First-principles data

DFT (PBEsol) run on NaGeBiTe3 [P3m1], (11-20) surface, 8.6 Å film finished: surface energy γ = 0.34 J m-2
BEEF-vdW run on Sc4Pt2Ag [#166], (10-11) surface, slab thickness = 7.9 Å (remark: doubtful: it includes the strain energy of another functional's geometry) finished: surface energy γ = 1.34 J m-2
MACE-MPA-0 (machine-learned potential) run on TiAl [Pmma], (010) surface, 9.7 Å film finished: surface energy γ = 1.47 J m-2
DFT (PBEsol) run on KAgInCl6 [#5], (100) surface, slab thickness = 3.5 Å finished: surface energy γ = 0.13 J m-2
PET-OMat-S (machine-learned potential) run on CaNi2Cu4 [I4/mmm], (101) surface, 11.3 Å film finished: surface energy γ = 1.53 J m-2
DFT (PBEsol) run on Sr2PdGa3 [#187], (11-20) surface, slab thickness = 6.5 Å finished: surface energy γ = 0.97 J m-2
r2SCAN meta-GGA run on Cs2HgClBr3 [#71], (100) surface, slab thickness = 10.9 Å finished: surface energy γ = 0.15 J m-2
r2SCAN meta-GGA run on FrPbCO3F [#187], (11-20) surface, slab thickness = 13.5 Å (remark: doubtful: the cells may differ in a second way, such as a distortion that only some of them made, so their differences needn't come from the stated change) finished: surface energy γ = 0.22 J m-2
EAM (force field) run on Ti2AgAl3 [#156], (11-20) surface, slab thickness = 8.7 Å finished: surface energy γ = 1.20 J m-2
DFT (PBEsol) run on orthorhombic ErMnO3, (100) surface, slab thickness = 8.2 Å (remark: doubtful) finished: surface energy γ = 1.11 J m-2
DFT (PBEsol) run on Ti2Ta2C3 [#12], (001) surface, slab thickness = 15.5 Å finished: surface energy γ = 2.48 J m-2
MS0 run on Y3RuIn3Ge2 [#189], (10-10) surface, slab thickness = 12.5 Å (remark: doubtful: it includes the strain energy of another functional's geometry) finished: surface energy γ = 1.16 J m-2
r2SCAN meta-GGA run on CaY2Se4 [#74], (110) surface, slab thickness = 8.7 Å finished: surface energy γ = 0.45 J m-2
HSE06 hybrid DFT run on ordered Cd0.8Zn0.2S0.8Se0.2 [#44], (100) surface, slab thickness = 8.1 Å finished: surface energy γ = 0.37 J m-2
EAM (force field) run on Ag6Al [#148], (0001) surface, slab thickness = 7.0 Å finished: surface energy γ = 0.93 J m-2
SevenNet-l3i5 (machine-learned potential) run on Sc3NiZn2 [#123], (110) surface, slab thickness = 6.8 Å finished: surface energy γ = 0.91 J m-2